{"formula": "ordered Hf₀.₇₅Ti₀.₂₅O₂", "sg": "I4̄2m, #121", "case": "neutral hafnium vacancy (V_Hf) (4-fold site), 24-atom supercell, elemental reference states", "xc": "MACE-MPA-0+D3(BJ) (machine-learned potential)", "E_f [eV]": 16.60}
{"formula": "ordered In₀.₄Al₀.₆As", "sg": "Cm, #8", "case": "neutral arsenic-on-aluminum antisite (As_Al) (site 3 of 3), 30-atom supercell, elemental reference states", "xc": "DFT (PBE)", "remark": "doubtful: it includes the strain energy of another functional's geometry", "E_f [eV]": 2.15}
{"formula": "Ge2 Si4 W3", "sg": "Fmm2, #42", "case": "neutral tungsten vacancy (V_W) (next to 2 Ge and 8 Si), 27-atom supercell, elemental reference states", "xc": "DFT (PBE)", "E_f [eV]": 2.72}
{"formula": "C2 Mo1 Si1", "sg": "P6₃mc, #186", "case": "neutral carbon vacancy (V_C) (next to 1 Mo and 3 Si), 32-atom supercell, elemental reference states", "xc": "DFT (PBEsol)", "E_f [eV]": 1.37}
{"formula": "C1 N1 Ti2", "sg": "R3̄m, #166", "case": "neutral nitrogen vacancy (V_N), 28-atom supercell, elemental reference states", "xc": "DFT (r2SCAN)", "E_f [eV]": 2.80}
{"formula": "tetragonal GeAs", "case": "neutral arsenic vacancy (V_As), 32-site supercell, μ_As at the As-rich limit", "xc": "DFT (PBE)", "E_f [eV]": 0.97}
{"formula": "half-Heusler NiMnSb", "sg": "F-43m", "case": "neutral Ni vacancy, 24-atom cell, from the pure elements", "xc": "PET-OMat-S (machine-learned potential)", "E_f [eV]": 1.25}
{"formula": "Ge3 Pt4 Si1 Ti4", "sg": "Amm2, #38", "case": "neutral titanium vacancy (V_Ti) (site 2 of 3), 24-atom supercell, elemental reference states", "xc": "DFT (PBE)", "remark": "doubtful: it includes the strain energy of another functional's geometry", "E_f [eV]": 3.84}